## AlSBr in P21/m, on the lattice of AlSCl
HSE06+D3(BJ) results
calculated smallest direct gap: 3.864 eV

## Cs2SeS2 in Cmc21, -1% uniaxial strain along [001]
SevenNet-0 (machine-learned potential) results
energy relative to the unstrained cell: 0.121 meV/atom
uniaxial stress, positive in tension: -0.099 GPa

## Co2Pt3 in R-3m
PET-OMat-S (machine-learned potential) results
lowest optical phonon at the zone centre (negative if imaginary): 44.85 cm⁻¹

## Li2PtAl in F-43m
PET-OMat-S (machine-learned potential) results
bulk modulus: 84 GPa

## TaMo3Se8 in P-6m2, +1.6% biaxial strain in the (0001) plane
r²SCAN+D3(BJ) results
density of states within about 0.4 eV of the Fermi level: 0.193 states/eV per atom
energy relative to the unstrained cell: 7.082 meV/atom
mean in-plane stress, positive in tension: 3.437 GPa

## Ti2NbVO8F2 in Cm
HSE results
mean distance from the Ti site to its 8 nearest neighbours: 2.296 Å

## CsHg2GaTe4 in I222
PBEsol+D3(BJ) results
remark: doubtful: it relaxed to a cell whose proportions differ from the given one's by over 8%
electron effective mass: 0.14 m_e

## Mg2Au2Ga in Immm, +1% biaxial strain in the (010) plane
r²SCAN results
lattice constant a: 4.301 Å
lattice constant b: 5.534 Å
lattice constant c: 7.951 Å
density: 8.989 g/cm³
mean distance to the nearest neighbour: 2.689 Å
shortest distance from Mg to its first shell of neighbours: 2.848 Å